{"formula": "hexagonal Sr3AuGa3Ge2", "sg": "P-62m, No. 189", "xc": "DFT (r2SCAN)", "5d-projected electron count per Au site in the occupied bands": 9.6, "gold 5d band centre (filled states only, Fermi level at zero) [eV]": -4.82, "4s-projected electron count per Ga site in the occupied bands": 1.4, "gallium 4s band centre (filled states only, Fermi level at zero) [eV]": -5.92, "4p-projected electron count per Ga site in the occupied bands": 2.3, "gallium 4p band centre (filled states only, Fermi level at zero) [eV]": -2.73}
{"formula": "Ta4InC2S", "sg": "P-6m2", "xc": "DFT (r2SCAN)", "5d-projected electron count per Ta site in the occupied bands": 4.0, "tantalum 5d band centre (filled states only, Fermi level at zero) [eV]": -4.04, "5s-projected electron count per In site in the occupied bands": 1.1, "indium 5s band centre (filled states only, Fermi level at zero) [eV]": -6.31, "5p-projected electron count per In site in the occupied bands": 2.2, "indium 5p band centre (filled states only, Fermi level at zero) [eV]": -3.63}
{"formula": "monoclinic LaAg2F6", "sg": "C2/m, No. 12", "xc": "DFT (r2SCAN)", "4d-projected electron count per Ag site in the occupied bands": 9.6, "silver 4d band centre (filled states only, Fermi level at zero) [eV]": -2.06, "5d-projected electron count per La site in the occupied bands": 0.9, "lanthanum 5d band centre (filled states only, Fermi level at zero) [eV]": -4.63, "4f-projected electron count per La site in the occupied bands": 0.2, "lanthanum 4f band centre (filled states only, Fermi level at zero) [eV]": -3.73}
{"formula": "tetragonal LaScTaIr2", "sg": "I-4m2, No. 119", "xc": "DFT (r2SCAN)", "5d-projected electron count per La site in the occupied bands": 2.1, "lanthanum 5d band centre (filled states only, Fermi level at zero) [eV]": -2.31, "4f-projected electron count per La site in the occupied bands": 0.2, "lanthanum 4f band centre (filled states only, Fermi level at zero) [eV]": -1.96, "3d-projected electron count per Sc site in the occupied bands": 1.9, "scandium 3d band centre (filled states only, Fermi level at zero) [eV]": -2.33}